Calculated properties

crystal & symmetry & case & functional & remark & result \\
\hline
Σ9 (111)/(-1-15)[1-10] asymmetric tilt grain boundary in CsCl-type RuAl & - & - & RPBE & not checked against measurements & work of separation 3.21 J/m2 \\
tetragonal dititanium nitride (Ti$_{2}$N) & No. 136 & copper substituting for nitrogen & r2SCAN meta-GGA & - & atomic magnetic moment of copper 0.0 Bohr magnetons; defect relaxation volume 15.8 Å3; minimum Cu-Ti distance 2.20 Å \\
fourth transition state in the aqueous cleavage of the Si-N bond of Si(NH2)2(OH)-NHSiH3 (a cluster model of silicon nitride) by H2F3⁻ & - & 3 further explicit waters, etchant at 1 mol/L, associative path; at this point: H transfer & ωB97M-V/SMD//B3LYP-D4 & - & Wiberg index of the scissile Si–N bond to the leaving group 0.51; IAO atomic charge at the Si centre 1.84 e; IAO atomic charge on the departing N atom -1.02 e \\
the aqueous conversion of [MoCl(OH)4(H2O)]⁻ (distorted octahedral, triplet) to [MoOCl(OH)2(H2O)]⁻ (trigonal bipyramidal, singlet) & - & balanced by liquid water & PBE0-D3(BJ)/SMD//B3LYP-D4 with no outer waters & not checked against measurements & standard-state Gibbs free energy change (25 °C) 24.9 kJ mol⁻¹ \\
gaseous AlH(OtBu) & - & name: (tert-butoxo)hydridoaluminium & PBE0-D3(BJ)//ωB97X-D3(BJ) & not checked against measurements & vertical IP 7.49 eV; IE_ad (rearranged cation structure) 6.63 eV; vertical EA 0.65 eV; AEA 1.05 eV; anion VDE 1.40 eV \\
cubic boron nitride & - & zinc substituting for boron, q = +1, S = 2/2, without phonon–carrier scattering, n$_{def}$ = 1×10²⁰ cm⁻³ & r2SCAN + T-matrix and Boltzmann transport & this method missed its lab check on dopants that give free carriers; the defect's scattering is probably a little low; leaves out scattering by the defect's spin or reorientation; rough, as its spin state depends on the k-points; sensitive to a small gap between the defect's levels & average phonon-defect scattering rate at 3 THz due to force-constant changes only 0.38 ns⁻¹; average phonon-defect scattering rate at 4 THz due to force-constant changes only 1.3 ns⁻¹; average phonon-defect scattering rate at 6 THz due to force-constant changes only 8.0 ns⁻¹; average phonon-defect scattering rate at 8 THz due to force-constant changes only 33 ns⁻¹; average phonon-defect scattering rate at 12 THz due to force-constant changes only 200 ns⁻¹; average phonon-defect scattering rate at 16 THz due to force-constant changes only 140 ns⁻¹ \\
product complex of the gas-phase ligand exchange Sc(MeCp)3 + AlH3 → ScH(MeCp)2 + AlH2(MeCp) & - & spin multiplicity 1 & ωB97X-D3(BJ) & - & ΔS(298 K, 1 bar) relative to separated reactants -147.9 J/(mol K); Sc–Al bond length (additional bond between the reactants) 2.84 Å; order of the additional scandium-aluminum bond between the two reacting species from Mayer analysis 0.34; Sc–H bond length (additional bond between the reactants) 1.98 Å; order of the additional scandium-hydrogen bond between the two reacting species from Mayer analysis 0.40; q$_{Hirshfeld}$ (first reactant fragment) 0.12 e \\
reaction in water in which the HO$_{2}$⁻ anion oxidizes the Si–H bond of SiF$_{3}$-H & - & 3 extra explicit H2O, [etchant] = 1 M, multistep oxidation pathway & LC-ωPBE-D3(BJ)/SMD//B3LYP-D4 & this method missed its lab check & free energy of the pre-reaction complex with respect to the isolated reactants at 25 °C 16.6 kJ mol⁻¹; Gibbs free energy of the intermediate (adduct) relative to the separated reactants at 25 °C -60.0 kJ mol⁻¹; Gibbs free energy of TS2 (H–O bond formation, Si–H and O–O bond cleavage) relative to the separated reactants at 25 °C 36.0 kJ mol⁻¹; free energy of the product complex with respect to the isolated reactants at 25 °C -519.9 kJ mol⁻¹ \\
monoclinic hafnium oxide & - & iron interstitial, charge 0, spin 1, about C1 symmetry, nucleus: Hf with 7 O at 2.10 to 2.24 Å and 1 Fe at 2.73 Å, 2.73 Å from the atom with the most spin & DD-PBE0 on HSE06 geometries & hardly checked against measurements for such a metal; the orbital term is left out, and may be large; the isotropic part lacks core polarization & isotropic hyperfine coupling constant of ¹⁷⁷Hf -2.17 MHz; ¹⁷⁷Hf anisotropic hyperfine parameter b (A∥ = a + 2b) -2.42 MHz \\
amorphous InGaZnO4 of low density (4.75 g/cm³) & - & O atom (bonded to 2 In, 1 Ga and 1 Zn at 1.82 to 2.54 Å), defect-free, quenched sample 4 & LAK on r2SCAN geometries & such values missed their lab check; a learned potential made the glass & C_Q(¹⁷O) 4.04 MHz \\
gas-phase dissociative ionization e⁻ + Zr(NEt2) → Zr⁺ + NEt2 + 2 e⁻ & - & - & PBE0-D3(BJ)//ωB97X-D3(BJ) & not checked against measurements; a ground state's spin is unsure; an atom's spin-orbit lowering may be too small & thermochemical onset at 0 K 9.78 eV \\
gaseous SbFCl⁺ & - & singlet, cation of: chlorofluoroantimony & ωB97X-D3(BJ) & - & ZPVE 0.086 eV \\
TaC & Fm-3m & randomly placed B atoms on C sites, 12.0 per 100 lattice sites, or 24% of the C sites & r2SCAN on PBEsol geometries & - & Fermi-level DOS per atom 0.27 states/(eV atom) \\
tetragonal Ni$_{12}$P$_{5}$ & - & DFT-r2SCAN optimised crystal structure & HSE06 + Boltzmann transport with a constant relaxation time & the same calculation in r2SCAN missed its lab check on Hall coefficients for a constant mean free path & ordinary low-field Hall coefficient R$_{H}$ for B ∥ a at 295 K (negative for electrons) 4.66 ×10⁻¹⁰ m³/C; low-field ordinary R$_{H}$ (295 K, H ∥ c) 1.64 ×10⁻¹⁰ m³/C; ordinary ⟨R$_{H}$⟩ (295 K, B → 0, orientation average) 3.65 ×10⁻¹⁰ m³/C \\
free-standing (111) slab of cubic (Fm-3m) ZrO$_{2}$ with 5 cation layers & - & 4 H$_{2}$O adsorbed on each surface per 45 Å² cell & r2SCAN+rVV10 & not checked against measurements; the film left that phase as it relaxed, and what it became depends on the search; sensitive to the arrangement of H & vacuum-level difference ΔE$_{vac}$ between the two sides (absolute value) 0.00 eV \\
the reaction SiH* → H* + Si* on Ni-terminated δ-Ni2Si(100) (axes b < a < c) & - & - & rev-vdW-DF2 & not checked against measurements; the surface itself rearranges & reaction energy relative to isolated adsorbed species, without coadsorbate interactions -0.02 eV \\
SiF$_{2}$CH$_{3}$* dissociation to SiFCH$_{3}$* + F* at the (0001) surface of ruthenium & - & - & optB88-vdW//rev-vdW-DF2 & the same calculation in rev-vdW-DF2 missed its lab check & forward barrier E$_{a}$,fwd, referenced to the adsorbed reactant 1.04 eV \\
hydrogen-terminated GaN(0001) surface & - & reaction CH3(g) + H* → CH4(g) (abstraction by a radical) at a surface Ga atom, 3/4 ML H, 1.05 nm² supercell & transition-state theory on RPBE//r2SCAN+rVV10 & r2SCAN+rVV10 missed its lab check on barriers & log₁₀ of the rate of crossing the barrier from the gas, per free site, in s⁻¹, at p = 1 Torr and T = 700 °C 0.6; log₁₀ of the rate of crossing the barrier from the gas, per free site, in s⁻¹, at p = 1 Torr and T = 900 °C 1.1; log₁₀ of the rate of crossing the barrier from the gas, per free site, in s⁻¹, at p = 1 Torr and T = 1100 °C 1.4 \\
gaseous ZnMe(SiMe3) & - & name: methyl(trimethylsilyl)zinc & r2SCAN-D4//ωB97X-D3(BJ) & not checked against measurements; the ion is at best metastable & AEA -0.17 eV; anion VDE 0.36 eV \\
AbbA BccB stacking configuration of a parallel InSe bilayer & - & under 4 GPa of vertical compressive stress, atomic planes lettered upward, capitals mark anions & rev-vdW-DF2 with spin-orbit coupling & not checked against measurements & VBM energy at 0.19 of the way from Γ to K, with the vacuum level above the slab set to zero -5.628 eV; layer 1 contribution to the VBM (layers counted from the bottom) 52 %; layer 2 contribution to the VBM (layers counted from the bottom) 48 %; energy of the conduction band bottom at the zone centre with the top-side vacuum level set to zero -4.877 eV; proportion of the conduction-band-edge state localised in layer 1 from the bottom 45 %; proportion of the conduction-band-edge state localised in layer 2 from the bottom 55 % \\
gas-phase reaction La(SiH3)Cl2 → LaCl2 + SiH3 & - & - & a collision-limit estimate on PBE0-D3(BJ) & not checked against measurements & log10(k∞,max/s⁻¹) at 200 °C -8.1; log10(k∞,max/s⁻¹) at 300 °C -3.7; log10(k∞,max/s⁻¹) at 400 °C -0.6 \\
F_O in amorphous In-Ga-Zn-O (In:Ga:Zn = 5:1:3) & - & O site originally coordinated by Ga (1.79 Å), Zn (1.88 Å) and In (2.10 Å), E$_{F}$ at the CBM, referenced to ½F$_{2}$ and ½O$_{2}$ & r2SCAN meta-GGA & a learned potential made the glass; not checked against measurements; one site in one model & formation energy at charge +1 -1.51 eV \\
wurtzite Al0.83Sc0.17N with Gd on 2.08% of the cation sites & - & stress-free, one quasi-random Al39Sc8GdN48 cell, uniform polarization reversal through the layered hexagonal structure & DFT-LDA & the same calculation in r2SCAN+rVV10 missed its lab check; real films switch at far lower fields & intrinsic coercive field for forward switching, from the steepest slope of the energy path 17.2 MV/cm; intrinsic coercive field from max. dE/dP along the path, backward switching 17.4 MV/cm \\
a Si dangling bond (backed by three O) near the interface of SiO2 on the polar faces of 4H-SiC & - & 4.6 Å into the amorphous SiO2 from interface 1, the Si face, (0001), of 4H-SiC against SiO2, total charge 0, reaction: Si-H + H′2 → Si-H′ + HH′ & RPBE & one path at one site in one model; the same calculation in HSE06 missed its lab check & forward barrier height 2.81 eV; reverse energy barrier 2.77 eV; reaction energy ΔE$_{r}$ (E$_{FS}$ − E$_{IS}$) 0.04 eV \\